{"formula": "gas-phase dissociation SiI(OMe)⁺ → Si(OMe) + I⁺", "xc": "ωB97M-V//ωB97X-D3(BJ)", "remark": "not checked against measurements", "dissociation energy at 0 K [eV]": 4.74}